DFT results

a-Al₂O₃ slab with 7.2 surface OH per nm², reaction O-H* + Hf(MeCp)2Me2 → O-Hf(MeCp)Me2* + MeCpH (Hf(MeCp)2Me2 = dimethylbis(methylcyclopentadienyl)hafnium), 2.22 nm² periodic slab model by HSE06-D3(BJ)//r2SCAN+rVV10 (remark: not checked against measurements; one patch of a glass that a learned potential made; the slab has a lower form) → reaction energy (from the separated reactants to the adsorbed products) -1.12 eV, reaction energy (from the separated reactants to the separated products) -0.40 eV, desorption energy of the gaseous product 0.72 eV
low-density a-InGaZnO₄ (ρ = 5.53 g/cm³), Ga atom (bonded to 4 O; 2.42 Å from the defect) at interstitial H (charge -1; as a hydroxyl; nearest metals Ga at 2.4 Å, Zn at 2.5 Å, In at 3.1 Å, Ga at 3.4 Å and Zn at 3.6 Å) by DFT-r2SCAN (remark: not checked against measurements; a learned potential made the glass; metals trap two of the electrons, and in HSE06 such forms are almost never as stable as charge +1; includes a lasting rearrangement of the glass; without the cell's charged background, about 0.2 eV higher per unit of positive charge; with the core hole its sign may differ) → initial-state Ga 1s binding-energy shift (relative to its element's mean in the defect-free film) 0.28 eV, initial-state Ga 1s binding-energy shift (relative to the same atom without the defect) 0.35 eV